First-principles data

Within DFT-PBEsol, ZrCu2Zn [Fm-3m, cubic] (remark: without LO-TO splitting) is found to have a highest zone-center phonon frequency of 225 cm-1. WTa2Mo6 [P-31m, trigonal] was studied in EAM (force field), where its elastic constant C44 equals 112.5 GPa, its Poisson's ratio (Hill average) equals 0.312, its longitudinal speed of sound in a polycrystal equals 5.690 km/s, its transverse speed of sound in a polycrystal equals 2.973 km/s and its elastic Debye temperature equals 392.1 K. Within r²SCAN+rVV10, WNi4Al3 [I4/mmm, tetragonal] is found to have a density of states within about 0.2 eV of the Fermi level of 0.499 states/eV per atom. Ni2Fe3 [Immm, orthorhombic] was studied in DFT-HSE06 (remark: doubtful: it relaxed to a cell whose proportions differ from the given one's by over 8%), where its net magnetic moment equals 2.14 μB/atom. In the lab, Fe0.6Ni0.4 (alloy, Fm-3m) shows a saturation moment per atom of 1.82 μB. Within DFT-r2SCAN, ScSb2O4Cl [P4/mmm, tetragonal] is found to have a hole mass (harmonic mean over directions) of 0.739 m_e. NbOsSb [F-43m] was studied in DFT-r2SCAN (remark: without LO-TO splitting), where its highest zone-center phonon frequency equals 198 cm-1. BSi2As [I-42d, tetragonal] was studied in DFT-PBEsol (remark: without LO-TO splitting), where its highest zone-center phonon frequency equals 742 cm-1. LT-TiPtGe was studied in DFT-r2SCAN, where its shear modulus (Hill average) equals 67.45 GPa, its Young's modulus (Hill average) equals 178.5 GPa, its elastic constant C11 equals 227.7 GPa, its elastic constant C12 equals 138.4 GPa, its elastic constant C44 equals 88.94 GPa and its Poisson's ratio (Hill average) equals 0.323. stannite Cu2CdSiTe4 [I-42m, tetragonal] was studied in DFT-HSE06, where its lattice constant a equals 6.165 Å, its lattice constant c equals 11.90 Å, its density equals 5.713 g/cm³, its mean distance to the nearest neighbour equals 2.591 Å, its shortest distance from Si to its first shell of neighbours equals 2.538 Å and its longest distance from Si to its first shell of neighbours equals 2.538 Å. In experiments on it, a = 6.073 Å (tetragonal) and the density is 5.86 g/cm³ (stannite, 300 K, X-ray). TaNb2RuN4 [P3m1] was studied in DFT-r2SCAN, where its volume equals 10.8 Å³/atom. Ca2AgSn [Fm-3m, cubic] was studied in vdW-DF-cx, where its volume equals 25.9 Å³/atom. GaAl2P3 [P3m1, trigonal] (pressurized to 8 GPa) was studied in DFT-r2SCAN, where its lattice constant a equals 3.769 Å, its lattice constant c equals 9.227 Å, its density equals 3.169 g/cm³, its mean distance to the nearest neighbour equals 2.307 Å, its shortest distance from P to its first shell of neighbours equals 2.306 Å and its longest distance from P to its first shell of neighbours equals 2.312 Å. MgHgZnTe3 [Cm, monoclinic] was studied in DFT-r2SCAN, where its volume equals 32.5 Å³/atom. Within DFT-r2SCAN, Na2LaTlI6 [R3, rhombohedral] is found to have a formation energy of -1.58 eV/atom. Within DFT-PBEsol, GaWO4F [P4/nmm, tetragonal] is found to have a mean electron effective mass of 1.24 m_e. Within PET-OMat-S (machine-learned potential), ordered Sc0.5In0.5N [Pmmn, orthorhombic] is found to have a shear modulus (Hill average) of 100.9 GPa, a Young's modulus (Hill average) of 254.4 GPa, a Poisson's ratio (Hill average) of 0.261, a longitudinal speed of sound in a polycrystal of 7.009 km/s, a transverse speed of sound in a polycrystal of 3.986 km/s and an elastic Debye temperature of 571.8 K.